According to B2GP-PLYP-D3(BJ)//ωB97X-D3(BJ), the gas-phase electron-impact dissociative ionization AlCl(OH)2 + e⁻ → OH⁺ + AlCl(OH) + 2e⁻ (remark: not checked against measurements) has a thermochemical threshold energy at 0 K of 18.37 eV.
At the RPBE//r²SCAN+rVV10 level, the etch reaction YF3(s) + PMe3(g) → YF3(PMe3)(g) of bulk YF3 in Pnma (remark: only r2SCAN+rVV10 has a lab check's verdict) shows an overall reaction energy per atom removed of 1.66 eV.
According to transition-state theory on r²SCAN+rVV10, one NH3 molecule in Si42C10O64 model of amorphous silicon oxycarbide containing 9 at.% carbon and no hydrogen (at one supercell's bottleneck, ringed by 14 Si, 2 C and 12 O atoms and centred 2.97 Å from the nearest atom of the empty host, with a closest H–O contact of 2.45 Å) (remark: not checked against measurements; the glass is a bond-switching model; for the intact gas, which may also react with the glass; a lower path may be missing; uncertain by an order of magnitude or more; a real film may be far more permeable) has a log10 of the permeability in mol/(m s Pa) (that cell's, dilute gas, 200 °C) of -11.9, a log10 of the permeability in mol/(m s Pa) (that cell's, dilute gas, 400 °C) of -12.4 and a log10 of the permeability in mol/(m s Pa) (that cell's, dilute gas, 900 °C) of -12.7.
According to ωB97M(2) with measured sublimation enthalpies, the reaction Ir(acac)3(g) + 69/2 H2O2(g) → Ir(s) + 15 CO2(g) + 45 H2O(g) (acac: acetylacetonate) (remark: the same calculation in ωB97M-V missed its lab check) has a reaction enthalpy at 298 K of -113.94 eV.
At the r²SCAN+rVV10//rev-vdW-DF2 level, SiCl3N(CH3)2(ads) on IrSi(011) (b < a < c setting) with outermost Si layer (remark: the same calculation in rev-vdW-DF2 missed its lab check) shows an adsorption energy (negative if bound) of -1.30 eV and a formation energy (against CH4(g), NH3(g), SiH4(g), HCl(g) and H2(g)) of -2.31 eV.
At the HSE06-D3(BJ)//r²SCAN+rVV10 level, the reaction O-H* + RuCpEt(CO)2 → O-Ru(C5H5)(CO)2* + C2H6 (RuCpEt(CO)2 = dicarbonyl(cyclopentadienyl)(ethyl)ruthenium) on methylated a-SiO2 representing SiOCH, with surface densities of 2.8 nm⁻² for Si-CH3 and 1.4 nm⁻² for OH (simulation cell cross-section 1.45 nm²) (remark: r2SCAN+rVV10 missed its lab check on barriers; a lower path may exist; one patch of a glass that a learned potential made; the slab may have a lower form) shows an activation barrier (from the adsorbed state) of 1.65 eV and a transition-state energy (relative to the separated reactants) of 0.80 eV.
At the HSE06 ΔSCF on r²SCAN geometries level, Al on Y's site in cubic Y2O3 in Ia-3 (charge 0, on the Y site with 6 O at 2.25 to 2.33 Å, atom: O with 1 Al at 1.85 Å and 3 Y at 2.36 to 2.40 Å, 1.8 Å from the defect) (remark: such values missed their lab check) shows a core-level O 1s binding-energy shift (relative to the perfect crystal) of 0.35 eV.
At the DFT (r2SCAN) level, an O atom (bonded to 1 In, 1 Ga and 1 Zn; 3.36 Å from the defect) at an O vacancy (charge +2; the missing O was bonded to 3 In; nearest metals In at 2.2 Å, In at 2.5 Å, Ga at 2.7 Å, Zn at 2.7 Å and Zn at 2.8 Å) in amorphous InGaZnO_x (In/Ga/Zn molar ratio 2/1/1) (remark: such values missed their lab check; a learned potential made the glass; includes a lasting rearrangement of the glass) shows a quadrupole coupling C_Q of ¹⁷O of 5.89 MHz and a field-gradient asymmetry η of 0.32.
At the TASK on r²SCAN+rVV10 geometries level, 2H-MoSe2 (space group P63/mmc) doped with 2.0×10²¹ cm⁻³ tantalum occupying 12.5% of the molybdenum sites (bulk layered compound, periodic impurities in the neutral charge state, lattice vectors from r2SCAN+rVV10 before doping, SOC off) (remark: not checked against measurements) shows a magnetic moment per dopant of 0.33 μB, a magnetic moment on Ta of 0.04 μB and a magnetic moment on Ta's neighbors of -0.01 μB.
According to r²SCAN+rVV10, tetragonal (P42/nmc) ZrO2 with La on 6.25% of the cation sites and compensating vacancies on 1.56% of the O sites (clamped to the polar phase's (001) plane at 0% biaxial strain, in its own lowest orientation, one quasi-random Zr30La2O63 cell) (remark: this method missed its lab check; functionals disagree widely) has a mean static permittivity (at fixed strain) of 58.2, a static permittivity normal to the film (at fixed strain, with its fourfold axis in the film's plane) of 77.6, a lowest principal static permittivity (at fixed strain) of 20.3, a middle principal static permittivity (at fixed strain) of 62.9 and a highest principal static permittivity (at fixed strain) of 91.4.
According to r²SCAN on HSE06 geometries, the Ge_Si-Cr_i associate in Si (charge +1, spin 5/2, about C2v symmetry, nucleus: Si with 4 Si at 2.33 to 2.35 Å, 4.8 Å from the atom with the most spin, mean of 2 alike) has a net spin on the atom (in its Voronoi cell) of 0.010 electrons.
According to transition-state theory on HSE06-D3(BJ)//r²SCAN+rVV10, the reaction GeCl4 → GeCl3* + Cl* on bare Si0.5Ge0.5(100) in the p(2×2) buckled-dimer reconstruction (1.22 nm² surface unit cell, gas-phase pressure of 10 Pa) (remark: r2SCAN+rVV10 missed its lab check on sticking probabilities; a lower path may exist; one random arrangement of the alloy) has a log10 of the net rate per site in s⁻¹, ignoring competing reactions (150 °C) of 4.2, a log10 of the net rate per site in s⁻¹, ignoring competing reactions (250 °C) of 3.8, a log10 of the net rate per site in s⁻¹, ignoring competing reactions (350 °C) of 3.4 and a log10 of the net rate per site in s⁻¹, ignoring competing reactions (450 °C) of 3.1.
According to ωB97M-V//PBE0-D3(BJ), the gas-phase reaction ScF3 + H2O → ScF2(OH) + HF (remark: not checked against measurements) has a reaction enthalpy at 298 K of 50.4 kJ/mol, a Gibbs energy of reaction at 298 K and 1 bar of 48 kJ/mol, a Gibbs energy of reaction at 500 K and 1 bar of 45 kJ/mol and a Gibbs energy of reaction at 700 K and 1 bar of 42 kJ/mol.
According to scalar-relativistic LDA, the isolated neutral Si–Sb diatomic system (vs. Ecm, classical scattering on the repulsive part of V(r), lowest state found) (remark: not checked against measurements; the basis may hold a barely bound electron too tightly) has a momentum-transfer cross section (at 3000 eV) of 0.588 Å².
At the scalar-relativistic Hartree-Fock level, the isolated neutral O–Te diatomic system (ΔE = E_pair − ΣE_atom, lowest electronic state identified) (remark: not checked against measurements) shows an interaction energy (0.2 Å apart) of 7712.6 eV, an interaction energy (0.25 Å apart) of 4757.3 eV, an interaction energy (0.3 Å apart) of 3132.5 eV, an interaction energy (0.35 Å apart) of 2184.8 eV, an interaction energy (0.4 Å apart) of 1579.9 eV and an interaction energy (0.45 Å apart) of 1156.6 eV.
According to harmonic transition-state theory on optB88-vdW//rev-vdW-DF2, the reaction Al(CH3CH(CH2)CH3)F2* → AlF2* + CH3CH(CH2)CH3* on Al-terminated γ-TiAl(110) (remark: the same calculation in rev-vdW-DF2 missed its lab check on barriers) has a log10 of the forward rate constant in s⁻¹ (200 °C) of 6.4, a log10 of the forward rate constant in s⁻¹ (300 °C) of 7.5, a log10 of the forward rate constant in s⁻¹ (400 °C) of 8.3, a log10 of the backward rate constant in s⁻¹ (300 °C, per site at unit coverages) of 11.9 and a log10 of the reaction probability per collision from the gas (300 °C) of 0.0.
At the DFT (r2SCAN) level, Cl on Al's site in RhAl in Pm-3m shows a relaxation volume (216-site supercell) of 7.2 Å³, a distance from the defect atom to the nearest Rh atom of 2.69 Å and a Bader charge of the Cl defect atom of -0.54 e.
At the DFT (r2SCAN) level, Sn at the Cu(111)/Ta2N(0001) coincidence interface (trigonal Ta2N, Ta-terminated) (one solute per 0.72 nm² of interface, lattice-matched at 13:9 surface cells with a 13.9° twist, mismatch strain of -1.2% and -1.2% taken up by Ta2N) (remark: this method missed its lab check; an idealized interface, with no sites tried inside the Ta2N; the conductor would break within itself first) shows a Rice-Wang change in the work of separation per solute atom (negative if embrittling) (solute on the Cu fracture surface) of -1.25 eV and a change in the work of separation per area (solute on the Cu fracture surface) of -0.28 J/m².
According to DFT (r2SCAN), Mg on Al's site in CuAl2 in I4/mcm (rich limits set by the pure elements or spontaneous vacancies, ignoring other compounds) (remark: not checked against measurements) has a solution energy (Cu-rich, Mg from bulk Mg) of -0.09 eV and a solution energy (Al-rich, Mg from bulk Mg) of 0.15 eV.
According to r²SCAN ΔSCF on r²SCAN+rVV10 geometries, a surface Hf atom (bonded to 6 O, and to O of the adsorbate; 1.3 Å below the adsorbate-free surface's top heavy atom; one of 2 alike) beside intact adsorbed acetic acid on clean m-HfO2(-111) (θ = 0.76 nm⁻²) (remark: its lab check passed, but had no case like this; at best metastable, as a reacted form is lower; less sure for a transition metal in a compound) has a core-level Hf 4f7/2 binding-energy shift (relative to the substrate's own line) of 0.04 eV, an initial-state part of the Hf 4f7/2 shift (relative to the substrate's own line) of -0.06 eV and a final-state (screening) part of the Hf 4f7/2 shift (relative to the substrate's own line) of 0.10 eV.
At the ωB97M-V//ωB97X-D3(BJ) level, the dissociative attachment process e + MoClI → I + MoCl⁻ in the gas phase (remark: not checked against measurements; a ground state's spin is unsure) shows a thermochemical threshold energy at 0 K of 1.44 eV.
According to PBE0-D3(BJ) on r²SCAN+rVV10 geometries, the reaction Si-CH3 + H2 → Si-H + CH4 of one molecule with one Si-CH3 bond in organosilicate glass (SiCOH) with two methyl groups to three Si (modelled as Si27C18O45H54) (at one 1.83 Å bond picked as typical, with the attacked Si bonded to 3 O and 1 C, and the leaving C to 3 H and 1 Si at angles of 109°, 110° and 113° to the bond) (remark: the same calculation in r2SCAN+rVV10 missed its lab check on reaction energies; the glass is a bond-switching model) has a reaction energy (from the free gas and the empty glass, with the by-product removed to the gas, negative if favourable) of -0.05 eV.
At the RPBE//r²SCAN+rVV10 level, the ligand transfer F* + Si(CH3)4 → CH3* + SiF(CH3)3, which hands CH3 to a top Zr atom (originally bonded to 6 F) on ZrF4(-111) in the β phase (1.80 nm^2 surface supercell) (remark: not checked against measurements) shows an adsorption energy before reaction (negative if bound) of 0.37 eV, a reaction energy (from the separated reactants to the separated products) of 0.95 eV, a reaction energy (from the separated reactants to the adsorbed products, before desorption) of 1.05 eV and a desorption energy of the gaseous product of -0.10 eV.
At the DFT (r2SCAN) level, a Ga atom (bonded to 4 O; 3.29 Å from the defect) at an O vacancy (charge 0; the missing O was bonded to 1 In and 2 Zn; nearest metals In at 1.7 Å, Zn at 1.7 Å, Zn at 2.9 Å, Ga at 3.1 Å and Ga at 3.3 Å) in low-density a-InGaZnO4 (ρ = 5.24 g/cm³) (remark: such values missed their lab check; a learned potential made the glass) shows a quadrupole coupling C_Q of ⁷¹Ga of -9.6 MHz and a field-gradient asymmetry η of 0.64.